Computed values

When Pb<sub>4</sub>Ta<sub>2</sub>O<sub>9</sub> (P6<sub>3</sub>/m) is calculated with r2SCAN (remark: doubtful), the m<sub>e</sub>* is 3.80 m₀.